First-principles data

Within harmonic transition-state theory on r2SCAN+rVV10//rev-vdW-DF2, the reaction PF2O* → PFO* + F* on Mo(110) (remark: the same calculation in rev-vdW-DF2 missed its lab check on barriers) is found to have a log10 k<sub>fwd</sub> (s⁻¹) at 200 °C of 7.8, a log10 k<sub>fwd</sub> (s⁻¹) at 300 °C of 8.8, a log10 k<sub>fwd</sub> (s⁻¹) at 400 °C of 9.4 and a log10 of the reverse rate constant in s⁻¹ at 300 °C, per site at unit coverages of 2.1.
the gas-phase reaction TaCl4(NH2) → TaCl4 + NH2 was studied in ωB97M-V//PBE0-D3(BJ) (remark: not checked against measurements), where its BDE at 298 K equals 346.3 kJ/mol, its reaction Gibbs free energy at 298 K and 1 bar equals 295 kJ/mol, its reaction Gibbs free energy at 500 K and 1 bar equals 262 kJ/mol and its reaction Gibbs free energy at 700 K and 1 bar equals 229 kJ/mol.
Within r2SCAN+rVV10//rev-vdW-DF2, the reaction CHNC(CH3)NC* + O* → CNC(CH3)NC* + OH* on the Ru(0001) surface (remark: not checked against measurements) is found to have a Δ<sub>r</sub>E for separately adsorbed species of 0.48 eV.
Within HSE06 ΔSCF on r2SCAN+rVV10 geometries, an O atom (in C5H13AlO; bonded to C and Al, and to Si of the surface) of reacted AlMe2(OiPr) (inserted into a surface Ge-Si bond) on H:Si<sub>0.5</sub>Ge<sub>0.5</sub>(100)-(2×1) with both atoms of every dimer singly H-terminated (at a coverage of 0.82/nm²) (remark: not checked against measurements; one random arrangement of the alloy; other products may be lower) is found to have a shift in oxygen 1s binding energy from that of oxygen bonded to carbon and aluminum in dimethylaluminium isopropoxide vapour of 0.89 eV.
oxygen vacancy near the a-HfO<sub>2</sub>/a-InGaZnO<sub>4</sub> interface (0.7 Å into the amorphous HfO2 from interface 2, total charge 0, reaction: the O vacancy + H2 → 2 H on its cations) was studied in r2SCAN+rVV10 (remark: one path at one site in one model; a lower spin state wasn't relaxed; not checked against measurements), where its apparent activation energy relative to the separated neutral site and gas-phase H<sub>2</sub> equals 0.68 eV.
the dissociation of HN(CH<sub>3</sub>)<sub>2</sub>* into N(CH<sub>3</sub>)<sub>2</sub>* and H* on the Si-terminated (112) surface of tetragonal MoSi<sub>2</sub> precovered with 14.5 Si/nm² (supercell area of 1.24 nm²) was studied in r2SCAN+rVV10//rev-vdW-DF2 (remark: the same calculation in rev-vdW-DF2 missed its lab check on clean surfaces' barriers; the surface itself rearranges; the layer rearranges into a higher form than its reference, and a lower one may exist; the layer is metastable), where its barrier height from the adsorbed reactant to the transition state equals 0.75 eV.
Within r2SCAN-D4/SMD//B3LYP-D4, the aqueous cleavage of the Si-Si bond of SiH2(OH)-SiH2BH3⁻ (a cluster model of boron-doped silicon) by HF2⁻ (3 further explicit waters, etchant at 1 mol/L, associative path) (remark: this method missed its lab check; continuum solvation is poor at so high a charge) is found to have a ΔG‡(25 °C, largest rise from reactants or any earlier minimum) of 115.1 kJ/mol and a log₁₀(k<sub>TST</sub>/s⁻¹) per bond (25 °C, [etchant] = 1 M) of -7.4.
Within HSE06-D3(BJ)//r2SCAN+rVV10, the reaction H* + Cl* → HCl(g) (recombinative desorption) at neighbouring atoms of two dimers in one row (Ge-H and Sn-Cl) on Ge(001) 2×1 surface without co-adsorbates (2.56 nm² supercell) (remark: not checked against measurements) is found to have a reaction energy to the separated products of 1.58 eV, a reaction energy, final state = products on the surface before desorption of 1.22 eV and an E<sub>des</sub> (product) of 0.36 eV.